Q: What does DFT-r2SCAN give for an O atom (bonded to 3 Ga; 2.39 Å from the defect) at an O vacancy holding one H (charge +1; as H on metal; the missing O was bonded to 2 Ga and 2 Zn; nearest metals Zn at 1.9 Å, Ga at 1.9 Å, Zn at 2.4 Å, Ga at 2.4 Å and Zn at 3.4 Å) in a-Ga-Zn-O (cation ratio Ga:Zn = 2:1) (remark: not checked against measurements; a learned potential made the glass; without the cell's charged background, about 0.2 eV higher per unit of positive charge; with the core hole its sign may differ)?
A: The initial-state contribution to the O 1s binding energy shift from the average over O atoms in the defect-free film is -0.28 eV and the O 1s binding energy shift in the initial-state approximation, relative to the same atom without the defect is 0.41 eV.

Task: estimate the DFT-r2SCAN result for interstitial Be (Be_i) in tetragonal tungsten disilicide (#139) (remark: not checked against measurements; may not be converged with the cell's size).
Answer: solution energy of Be relative to bulk Be 2.43 eV

Task: estimate the r²SCAN+rVV10 result for CF2 adsorbed on α-cristobalite SiO2(101) with 4.9 OCH3 per nm² (molecular adsorption, coverage 0.61 nm⁻²) (remark: not checked against measurements; distant slab atoms move, so it may depend on the cell's size; at best metastable, as a reacted form is lower in r2SCAN+rVV10).
Answer: binding energy to the surface (negative if bound) -0.25 eV

Q: What does rev-vdW-DF2 give for an ordered monolayer of the alcohol C10H5F17O (R-OH → RO* + H*, R = 1H,1H,2H,2H-perfluorodecyl, H* on a surface anion) on pristine m-HfO2(001) (remark: this kind of calculation missed its lab check; at one density or more, the reference surface relaxed to a lower form)?
A: The optimal packing density among 1.9, 2.53 and 3.79 (lowest energy per molecule) is 1.90 molecules/nm².